DFT results

* solid Ru(C10H14)(acac)2 (C10H14 has SMILES CC1=CCC2C=CCC1C2), molecular crystal, space group P21/c, 4 formula units per primitive cell: rev-vdW-DF2 mean Ru-O bond length 2.078 angstrom, mean Ru-C bond length 2.203 angstrom, shortest intermolecular H···H distance 2.03 angstrom, shortest intermolecular carbon–hydrogen contact distance 2.63 angstrom, shortest intermolecular oxygen–hydrogen contact distance 2.46 angstrom